First-principles data

Calculations on Si2Se3 (space group P6122, hexagonal) with r2SCAN+rVV10 yield a volume per atom of 27.3 Å^3/atom.
With r²SCAN, we obtain for BiReO4 (space group Cmcm, orthorhombic) a modulus of rigidity (G) of 70 GPa and an E-modulus of 181 GPa.
With r2SCAN+U, we obtain for Li12FeCr3Ti4O20 (space group Pm) a compression modulus of 124 GPa.
With r²SCAN, we obtain for AlB2-type MnB2 a mass per unit volume of 5.38 g/cc, an energy above the lowest-energy combination of other phases of 3 meV/atom, an E_coh per atom of 5.54 eV per atom and a DOS at EF of 0.08 per eV per atom. In the lab, it shows a density of 5.3 g/cm³ (hexagonal, 298 K).
Calculations on Hf2VAu (space group Imm2, orthorhombic) with r²SCAN yield a volume per atom of 19.0 Å^3/atom.
Calculations on Ni2O3 (space group Ia-3, cubic) with r2SCAN+U yield a volume per atom of 9.4 Å^3/atom.
With HSE, we obtain for B8O3S6 (space group P321) a computed direct band gap of 3.93 eV.
Calculations on PbTiO2 (space group P4/mmm) with r2SCAN+U+rVV10 yield a volume per atom of 15.3 Å^3/atom.
With r2SCAN+rVV10, we obtain for Bi2GeS5 (space group P21/c, monoclinic) a volume per atom of 26.5 Å^3/atom.
Calculations on PdZrO3 (space group P4/mmm) with r²SCAN yield a volume per atom of 14.7 Å^3/atom.
With r²SCAN, we obtain for Co3Ni4 (space group I4/mmm, tetragonal) a compression modulus of 222 GPa.
Calculations on ScSe2 (space group C2/m) with r²SCAN yield a compression modulus of 44 GPa.
Calculations on Mg3NbO5 (space group C2/m, monoclinic) with r²SCAN yield a volume per atom of 10.5 Å^3/atom.
With r2SCAN+rVV10, we obtain for InAlSe2S (space group P61, hexagonal) a mass per unit volume of 4.38 g/cc, an energy above the lowest-energy combination of other phases of 13 meV/atom and an E_coh per atom of 3.89 eV per atom.
Calculations on InVO3 (space group P-1, triclinic) with r2SCAN+U yield a formation enthalpy of -2.18 eV per atom.
Calculations on CuNi2O3 (space group Ama2, orthorhombic) with r2SCAN+U yield a compression modulus of 200 GPa.
Calculations on Ca2MnNbO6(010) (space group P1, triclinic) with r²SCAN yield a surface energy of 1.10 J m⁻².
With r2SCAN+rVV10, we obtain for Nb4P3N (space group R3m, rhombohedral) a formation enthalpy of -1.10 eV per atom.
Calculations on Ni2MoS5 (space group Pmn21, orthorhombic) with r2SCAN+rVV10 yield a formation enthalpy of -0.60 eV per atom.
Calculations on ZnAl2SnAs4 (space group I-42m, tetragonal) (light: sun, lifetime: 1, gap: HSE06, bands: hse06) with AMSET (on HSE06's bands) yield an electron mobility μn in the solar cell of 1032.2 cm²/Vs and a hole mobility μp in the solar cell of 273.6 cm²/Vs.
Calculations on Sr2CoSe4 (space group P21/c, monoclinic) with r²SCAN yield a volume per atom of 25.2 Å^3/atom.
Calculations on KNaTiF6 (space group Pna21) with r2SCAN+rVV10 yield a computed direct band gap of 5.62 eV.
Calculations on Ca4CoN4 (space group I4/m, tetragonal) with r²SCAN yield a largest atom-resolved magnetic moment of 2.02 μ_B, a μ_0M_s of 0.00 T and a FM stabilisation energy against the most favourable competing order of -23 meV per magnetic atom.
Calculations on KBa2Nb2MoO9 (space group P-3m1, trigonal) with r²SCAN yield a compression modulus of 175 GPa.
Calculations on RuIr2O7 (space group C2/c) with r2SCAN+rVV10 yield a mass per unit volume of 9.52 g/cc, an energy above the lowest-energy combination of other phases of 47 meV/atom, an E_coh per atom of 5.11 eV per atom and a DOS at EF of 0.32 per eV per atom.
With the RPA on the bulk modulus (on r2SCAN's orbitals), we obtain for scheelite ZrGeO4 a B0 (RPA) of 236 GPa. In experiments on it, the bulk modulus is 238 GPa.
Calculations on AgCuPdO2 (space group I4/mmm, tetragonal) with r²SCAN yield a magnetic moment of 0.00 μB per atom.
Calculations on SrCeMnCrO6 (space group Pc) with r2SCAN+U yield a formation enthalpy of -2.88 eV per atom.
With r2SCAN+rVV10, we obtain for Fe2SBr2 (space group C2/m, monoclinic) a mass per unit volume of 4.48 g/cc, an energy above the lowest-energy combination of other phases of 21 meV/atom, an E_coh per atom of 3.79 eV per atom and a DOS at EF of 0.29 per eV per atom.
Calculations on CuWO3 (space group R-3c, rhombohedral) with r²SCAN yield a mass per unit volume of 9.21 g/cc, an energy above the lowest-energy combination of other phases of 266 meV/atom, an E_coh per atom of 5.66 eV per atom and a DOS at EF of 0.30 per eV per atom.
Calculations on ordered Sc0.25Ga0.75N (space group P3m1, trigonal) with r²SCAN yield a formation enthalpy of -0.92 eV per atom.
With r²SCAN, we obtain for Fe5Co3Ni2 (space group P4/mmm, tetragonal) a largest atom-resolved magnetic moment of 3.10 μ_B, a μ_0M_s of 2.25 T, an abs(P(EF)) of 68 % and a FM stabilisation energy against the most favourable competing order of 24 meV per magnetic atom.